First-principles data

Within r2SCAN+rVV10, the band of the bend of SiH bonded to Ge and two Si (2 modes per cell) at the reacting site after the step Br* + H* → HBr(g) (at two bonded surface atoms (Ge-Br and Ge-H)) on otherwise hydrogen-terminated Si(110) surface (1.3 nm² surface cell) (remark: the product may have lower forms) is found to have a harmonic wave number of the lowest-energy mode in the band of 609 1/cm and a harmonic wavenumber of the highest mode in the band of 642 1/cm.
The band of the Si-O stretch of OH bonded to Si (mixed with the motion of the slab's own bonds; 2 modes per cell) at the reacting site after the step O-MoCl4* + SiH4 → O-MoHCl3* + SiH3Cl (earlier: MoCl5 binds at O-H and loses Cl as HCl) on α-cristobalite SiO2(101) surface with 4.9 single silanol groups per nm² (1.6 nm² surface cell) was studied in r2SCAN+rVV10 (remark: such values missed their lab check in r2SCAN+rVV10; noisy force constants; the product may have lower forms), where its harmonic wave number of the lowest-energy mode in the band equals 951 1/cm and its harmonic wavenumber of the highest mode in the band equals 965 1/cm.
The band of the skeletal bend at C bonded to Ni, O and Rh (mixed with the skeletal bend at Ni bonded to three C and three Rh; skeletal bend at Rh bonded to C, Ni and 9 Rh; the higher in wavenumber of 2 such; 3 modes per cell) at the reacting site after the step Ni(CO)4 → Ni(CO)3* + CO* on clean Rh(111) surface (1.0 nm² surface cell) was studied in r2SCAN+rVV10 (remark: such values missed their lab check in r2SCAN+rVV10; the product may have lower forms), where its harmonic wave number of the lowest-energy mode in the band equals 400 1/cm and its harmonic wavenumber of the highest mode in the band equals 408 1/cm.
The band of the rock of NH2 bonded to Al (2 modes per cell) at the reacting site before the step N-H* + Hf(NEtMe)4 → N-Hf(NEtMe)3* + HNEtMe on AlN(10-10), with one NH2 on each top Al and one H on each top N (0.9 nm² cell) was studied in r2SCAN+rVV10 (remark: less sure, as it couples to atoms that were held), where its harmonic wave number of the lowest-energy mode in the band equals 729 1/cm, its harmonic wavenumber of the highest mode in the band equals 753 1/cm, its harmonic frequency ω seen with the IR field perpendicular to the surface plane equals 748 1/cm and its infrared absorption wavenumber (harmonic approx., in-plane field) equals 730 1/cm.
Within r2SCAN+rVV10, the band of the antisymmetric Ru-C stretch of C bonded to O and Ru (mixed with the skeletal bend at C bonded to three C and Ru; 2 modes per cell) at the reacting site after the step Ru(dmbd)(CO)3 → Ru(dmbd)(CO)2* + CO* (dmbd = 2,3-dimethylbutadiene) on bare Al(111) (1.1 nm² cell) (remark: such values missed their lab check in r2SCAN+rVV10; the product may have lower forms) is found to have a harmonic wave number of the lowest-energy mode in the band of 489 1/cm and a harmonic wavenumber of the highest mode in the band of 497 1/cm.
Within r2SCAN+rVV10, the band of the bend of GeH bonded to three Ge (2 modes per cell) beside the reacting site before the step SiH3CH3(g) → SiH2CH3* + H* (at two bonded surface atoms (bare Ge and bare Ge)) on otherwise H-covered Ge(110) (1.4 nm² cell) is found to have a harmonic wave number of the lowest-energy mode in the band of 566 1/cm and a harmonic wavenumber of the highest mode in the band of 580 1/cm.
The band of the antisymmetric deformation of CH3 bonded to three Ru (2 modes per cell) at the reacting site after the step SiMe3* → SiMe2* + Me* (earlier: SiMe3(NMe2) dissociates at its bond to NMe2) on bare Ru(0001) (1.0 nm² cell) was studied in r2SCAN+rVV10 (remark: such values missed their lab check in r2SCAN+rVV10; the product may have lower forms), where its harmonic wave number of the lowest-energy mode in the band equals 1310 1/cm and its harmonic wavenumber of the highest mode in the band equals 1324 1/cm.
Within r2SCAN+rVV10, the band of the antisymmetric deformation of SiH3 bonded to Si (2 modes per cell) at the reacting site after the step Si2H6(g) → Si2H5* + H* (at the two atoms of one dimer (bare Si and bare Si)) on clean 2×1-reconstructed Si0.5Ge0.5(001) surface (2.5 nm² surface cell) (remark: the product may have lower forms) is found to have a harmonic wave number of the lowest-energy mode in the band of 930 1/cm and a harmonic wavenumber of the highest mode in the band of 935 1/cm.
Within r2SCAN+rVV10, the band of the rock of CH3 bonded to N (mixed with the bend of OH bonded to two Al; the 2nd highest in wavenumber of 3 such; 2 modes per cell) at the reacting site before the step O-H* + O-SiMe2(NMe2)* → (O)2SiMe2* + HNMe2 (earlier: SiMe2(NMe2)2 binds at O-H and loses NMe2 as HNMe2) on hydroxylated α-Al2O3(0001) surface with 15.3 bridging OH groups per nm² (1.4 nm² surface cell) (remark: such values missed their lab check in r2SCAN+rVV10) is found to have a harmonic wave number of the lowest-energy mode in the band of 1156 1/cm and a harmonic wavenumber of the highest mode in the band of 1179 1/cm.
Within r2SCAN+rVV10, the band of the rock of CH3 bonded to Si (mixed with the Si-O stretch of OH bonded to Si; the highest in wavenumber of 3 such; 3 modes per cell) at the reacting site after the step O-H* + SiMe3(NMe2) → O-SiMe3* + HNMe2 on OH-functionalized 4H-SiC(0001) with one group per top-layer Si atom (1.0 nm² surface cell) (remark: an idealized termination; the product may have lower forms) is found to have a harmonic wave number of the lowest-energy mode in the band of 836 1/cm, a harmonic wavenumber of the highest mode in the band of 875 1/cm, a harmonic frequency ω seen with the IR field perpendicular to the surface plane of 869 1/cm and an infrared absorption wavenumber (harmonic approx., in-plane field) of 849 1/cm.
The band of the symmetric Mo-C stretch of CH2 bonded to three Mo (mixed with the rock of CH2 bonded to three Mo; 2 modes per cell) at the reacting site after the step Me* → CH2* + H* (earlier: Me is adsorbed alone) on bare Mo(110) (1.1 nm² cell) was studied in r2SCAN+rVV10 (remark: such values missed their lab check in r2SCAN+rVV10; the product may have lower forms), where its harmonic wave number of the lowest-energy mode in the band equals 506 1/cm and its harmonic wavenumber of the highest mode in the band equals 532 1/cm.
Within r2SCAN+rVV10, the band of the bend of CH bonded to two C and W (mixed with the C-C stretch of CH bonded to two C and W; the 7th highest in wavenumber of 7 such; 3 modes per cell) at the reacting site after the step aniline → NHPh* + H* (aniline dissociates at a bond to H) on bare W(110) (1.1 nm² cell) (remark: such values missed their lab check in r2SCAN+rVV10; the product may have lower forms) is found to have a harmonic wave number of the lowest-energy mode in the band of 672 1/cm and a harmonic wavenumber of the highest mode in the band of 731 1/cm.
The band of the umbrella of CH3 bonded to Si (3 modes per cell) at the reacting site after the step SiMe3(NMe2) → SiMe3* + NMe2* on clean Cu(100) surface (1.0 nm² surface cell) was studied in r2SCAN+rVV10 (remark: such values missed their lab check in r2SCAN+rVV10; the product may have lower forms), where its harmonic wave number of the lowest-energy mode in the band equals 1233 1/cm and its harmonic wavenumber of the highest mode in the band equals 1254 1/cm.
The band of the antisymmetric Si-Cl stretch of Cl bonded to Si (3 modes per cell) at the reacting site before the step O-H* + O-Si(SiCl3)Cl2* → (O)2Si(SiCl3)Cl* + HCl (earlier: Si2Cl6 binds at O-H and loses Cl as HCl; SiCl3 = trichlorosilyl) on amorphous InGaZnO4 with 6.9 OH per nm² (1.2 nm² cell) was studied in r2SCAN+rVV10 (remark: such values missed their lab check in r2SCAN+rVV10; one small patch, and a learned potential made the glass), where its harmonic wave number of the lowest-energy mode in the band equals 548 1/cm, its harmonic wavenumber of the highest mode in the band equals 579 1/cm, its harmonic frequency ω seen with the IR field perpendicular to the surface plane equals 572 1/cm and its infrared absorption wavenumber (harmonic approx., in-plane field) equals 567 1/cm.
Within r2SCAN+rVV10, the band of the bend of OH bonded to two Hf (the 2nd highest in wavenumber of 3 such; 3 modes per cell) at the reacting site after the step O-H* + O-MoO2Cl* → (O)2MoO2* + HCl (earlier: MoO2Cl2 binds at O-H and loses Cl as HCl) on hydroxylated (001)-oriented monoclinic HfO2 surface with 7.6 × 10¹⁴ bridging OH/cm² (1.1 nm² surface cell) (remark: such values missed their lab check in r2SCAN+rVV10; the product may have lower forms) is found to have a harmonic wave number of the lowest-energy mode in the band of 749 1/cm, a harmonic wavenumber of the highest mode in the band of 763 1/cm, a harmonic frequency ω seen with the IR field perpendicular to the surface plane of 761 1/cm and an infrared absorption wavenumber (harmonic approx., in-plane field) of 755 1/cm.
The band of the antisymmetric Si-N stretch of NH bonded to two Si (mixed with the Si-N stretch of NH2 bonded to Si; 3 modes per cell) on amorphous Si2N2O with 1.7 NH2/nm², 3.4 OH/nm² and 3.4 NH/nm² (1.2 nm² surface cell) was studied in r2SCAN+rVV10 (remark: such values missed their lab check in r2SCAN+rVV10; one small patch, and a learned potential made the glass), where its harmonic wave number of the lowest-energy mode in the band equals 875 1/cm, its harmonic wavenumber of the highest mode in the band equals 923 1/cm, its harmonic frequency ω seen with the IR field perpendicular to the surface plane equals 916 1/cm and its infrared absorption wavenumber (harmonic approx., in-plane field) equals 898 1/cm.